{"formula": "amorphous SiO2 surface with an OH density of 4.1 nm⁻²", "case": "etch step (*O)Si(OH)3 + H2O(g) → *OH + Si(OH)4(g) (H2O breaking the last Si-O back bond, with a neighbouring group of the surface as the proton's relay; once the site has reacted with 1 H2O), four-coordinate silicon site, initial bond distances to oxygen 1.61, 1.62, 1.63 and 1.64 Å, 1.45 nm² cell", "xc": "RPBE//r²SCAN+rVV10", "remark": "not checked against measurements; one patch of a glass that a learned potential made; one site of one small amorphous model; the surface is metastable, as it has a lower form", "adsorption energy of the reactant in the initial state, negative when bound [eV]": -0.21, "ΔE_r from isolated reactants to desorbed products [eV]": -0.24, "overall reaction energy at the most favorable site found, separated reactants to separated products [eV]": -0.26, "reaction energy before product desorption, relative to the separated reactants [eV]": -0.56, "product desorption energy [eV]": 0.32}
{"formula": "otherwise hydrogen-terminated Si(001) 2x1 surface with rebonded SB-type steps", "case": "reaction SiCl2(g) → SiCl2* (addition to dangling bonds; the Si atom bridges the two sites) at two neighbouring rebonded atoms at a step's foot (bare Si and bare Si), periodic surface cell, 4.73 nm²", "xc": "r²SCAN+rVV10", "remark": "not checked against measurements; one of the step's bonds has already formed", "ΔE_ads before reaction (negative if bound) [eV]": -1.87}
{"formula": "clean Si(001)-2×1", "case": "reaction Si2H6(g) → Si2H5* + H* (dissociative adsorption; Si2H5 goes to the Ge atom and H to the Si atom) at the two atoms of one dimer (bare Si and bare Ge), 2.36 nm² cell", "xc": "r²SCAN+rVV10", "remark": "not checked against measurements", "ΔE_ads before reaction (negative if bound) [eV]": -0.69, "ΔE_rxn from the separated reactants to the product [eV]": -2.23}
{"formula": "β-Si3N4(0001) terminated with 6.0 NH2 and 6.0 NH groups per nm²", "case": "reaction N-SiH2Cl* + NH3 → N-SiH2(NH2)* + HCl (co-reactant's ligand exchange; following N-H* + SiH2Cl2 → N-SiH2Cl* + HCl; the grafted Si is bonded to one NH of the surface), periodic surface cell, 1.50 nm²", "xc": "RPBE//r²SCAN+rVV10", "remark": "not checked against measurements", "ΔE_ads before reaction (negative if bound) [eV]": -0.01, "reaction energy after desorption of the gaseous product, relative to the separated reactants [eV]": 0.64, "reaction energy ΔE, separated reactants → adsorbed products (before desorption) [eV]": 0.62, "desorption energy of the gaseous product [eV]": 0.02}
{"formula": "bare a-Al2O3 slab", "case": "ligand transfer O* + NbF5 → O-NbF4* + F*, which hands F to a top Al atom (originally bonded to 3 O), 1.11 nm^2 surface supercell", "xc": "r²SCAN+rVV10", "remark": "not checked against measurements; a ligand has nearly transferred in the adsorbed state; one patch of a glass that a learned potential made; other bonds change too", "adsorption energy of the reactant in the initial state, negative when bound [eV]": -3.14}
{"formula": "5-fold site of α-AlF3(01-12)", "case": "ligand transfer F* + SiCl4 → Cl* + SiFCl3, which hands Cl to a top Al atom (originally bonded to 5 F), 1.92 nm^2 surface supercell", "xc": "rev-vdW-DF2//r²SCAN+rVV10", "remark": "not checked against measurements", "adsorption energy of the reactant in the initial state, negative when bound [eV]": -0.52, "reaction energy before product desorption, relative to the separated reactants [eV]": -0.31}
{"formula": "otherwise clean (10-10)-oriented GaN surface", "case": "reaction NH3(g) + H* → NH2* + H2(g) (exchange with a surface group; the molecule's H atom bonds to the surface group's H atom, and the rest of the molecule stays on the surface) at a surface Ga atom, periodic surface cell, 1.32 nm²", "xc": "rev-vdW-DF2//r²SCAN+rVV10", "remark": "not checked against measurements", "ΔE_ads before reaction (negative if bound) [eV]": -1.57, "reaction energy after desorption of the gaseous product, relative to the separated reactants [eV]": -0.27, "reaction energy ΔE, separated reactants → adsorbed products (before desorption) [eV]": -0.38, "desorption energy of the gaseous product [eV]": 0.10}
{"formula": "fluorinated (-111) facet of m-HfO2 carrying 18.3 F per square nanometre", "case": "ligand transfer F* + NbCl5 → Cl* + NbFCl4, which hands Cl to a top Hf atom (originally bonded to 5 F and 3 O), 1.31 nm^2 surface supercell", "xc": "HSE06-D3(BJ)//r²SCAN+rVV10", "remark": "not checked against measurements; the starting site has a lower form; the surface is metastable, as it has a lower form", "adsorption energy of the reactant in the initial state, negative when bound [eV]": -0.96, "reaction energy before product desorption, relative to the separated reactants [eV]": -1.17, "energy of reaction from isolated reactants to desorbed products, with the surface in its most stable structure found [eV]": 0.14}
{"formula": "otherwise H-covered Ge(110)", "case": "reaction GeH3C4H9(g) → GeH2C4H9* + H* (dissociative adsorption) at two bonded surface atoms (bare Ge and bare Ge), 1.36 nm² cell", "xc": "r²SCAN+rVV10", "remark": "not checked against measurements", "ΔE_ads before reaction (negative if bound) [eV]": -0.60, "ΔE_rxn from the separated reactants to the product [eV]": -1.91}
{"formula": "fluorinated β-Ga2O3(010), with 11.6 F per nm²", "case": "ligand transfer F* + HCl → Cl* + HF, which hands Cl to a top Ga atom (originally bonded to 3 F and 2 O), 1.37 nm² cell", "xc": "RPBE//r²SCAN+rVV10", "remark": "not checked against measurements; the surface is metastable, as it has a lower form", "adsorption energy of the reactant in the initial state, negative when bound [eV]": -0.01, "ΔE_r from isolated reactants to desorbed products [eV]": -0.22, "reaction energy before product desorption, relative to the separated reactants [eV]": -0.71, "product desorption energy [eV]": 0.49}
{"formula": "hexagonal wurtzite ZnO(0001) surface hydroxylated with 5.6 bridge-bonded OH per nm²", "case": "reaction O-H* + InEt3 → O-InEt2* + C2H6 (first ligand exchange), periodic surface cell, 1.08 nm²", "xc": "HSE06-D3(BJ)//r²SCAN+rVV10", "remark": "not checked against measurements; the polar slab has an unscreened field", "ΔE_ads before reaction (negative if bound) [eV]": -1.99, "reaction energy after desorption of the gaseous product, relative to the separated reactants [eV]": -2.14, "reaction energy from separated reactants to separated products, best site found [eV]": -2.42, "reaction energy ΔE, separated reactants → adsorbed products (before desorption) [eV]": -2.55, "desorption energy of the gaseous product [eV]": 0.40}
{"formula": "H-covered silicon (001) surface with 2×1 periodicity, apart from the reaction site, containing one subsurface Sn atom just under the reaction site", "case": "reaction SiH2Cl2(g) → SiH2Cl* + Cl* (dissociative adsorption) at the two atoms of one dimer (bare Si and bare Si), periodic surface cell, 2.36 nm²", "xc": "rev-vdW-DF2//r²SCAN+rVV10", "remark": "not checked against measurements", "ΔE_ads before reaction (negative if bound) [eV]": -0.40, "ΔE_rxn from the separated reactants to the product [eV]": -2.17}
{"formula": "YF3(010)", "case": "ligand transfer F* + BCl3 → Cl* + BFCl2, which hands Cl to a top Y atom (originally bonded to 8 F), 1.66 nm² cell", "xc": "ωB97M-V//r²SCAN+rVV10", "remark": "not checked against measurements", "adsorption energy of the reactant in the initial state, negative when bound [eV]": -1.01, "ΔE_r from isolated reactants to desorbed products [eV]": -0.53, "reaction energy before product desorption, relative to the separated reactants [eV]": -0.87, "product desorption energy [eV]": 0.34}
{"formula": "clean mixed-dimer InP(001)-(2×4) surface", "case": "reaction Si2H6(g) → SiH3* + SiH3* (dissociative adsorption; SiH3 goes to the P atom and SiH3 to the In atom) at the two atoms of one dimer (bare In and bare P), periodic surface cell, 2.77 nm²", "xc": "RPBE//r²SCAN+rVV10", "remark": "not checked against measurements", "ΔE_ads before reaction (negative if bound) [eV]": 0.15, "ΔE_rxn from the separated reactants to the product [eV]": 0.48}
{"formula": "HfF4(100) with one added HfF4 unit", "case": "ligand transfer F* + TiCl4 → Cl* + TiFCl3, which hands Cl to the added Hf atom (originally bonded to 6 F), 1.52 nm² cell", "xc": "ωB97M-V//r²SCAN+rVV10", "remark": "not checked against measurements", "adsorption energy of the reactant in the initial state, negative when bound [eV]": -1.16, "ΔE_r from isolated reactants to desorbed products [eV]": 0.01, "reaction energy before product desorption, relative to the separated reactants [eV]": -1.06, "product desorption energy [eV]": 1.07}
{"formula": "hydrogen-terminated Si(001)-2×1 surface with one phosphorus atom just beneath the reaction site", "case": "reaction PH3(g) + H* → PH2* + H2(g) (exchange with a surface group; the two bonds swap partners) at a surface Si atom, periodic surface cell, 2.36 nm²", "xc": "HSE06-D3(BJ)//r²SCAN+rVV10", "remark": "not checked against measurements; its electronic state is in doubt", "ΔE_ads before reaction (negative if bound) [eV]": -0.33, "reaction energy after desorption of the gaseous product, relative to the separated reactants [eV]": -0.37, "reaction energy ΔE, separated reactants → adsorbed products (before desorption) [eV]": -0.42, "desorption energy of the gaseous product [eV]": 0.05}